Calculations on a C atom (in C7H11HfN; bonded to H, 2 C and Hf; one of 5 alike) of the adsorbed product of the step O-H* + O-Hf(C5H5)(NMe2)2* → (O)2Hf(C5H5)(NMe2)* + HNMe2 (earlier: HfCp(NMe2)3 binds at O-H and loses NMe2 as HNMe2) on (0001)-oriented hexagonal La₂O₃ with a hydroxylated surface carrying 10.0 OH sites per nm² (coverage = 0.83/nm2) with r2SCAN ΔSCF on r2SCAN+rVV10 geometries (remark: not checked against measurements; one of several forms of this termination; the surface is metastable, as it has a lower form; the product may have lower forms; a little less sure, as it converged slowly) yield a C 1s core-level shift with respect to C bound to H, 2 C and Hf in gas-phase CpHf(NMe2)3 of -1.15 eV and a core-hole screening contribution to the C 1s shift relative to C bonded to H, 2 C and Hf in gaseous (C5H5)Hf(NMe2)3 of -0.75 eV.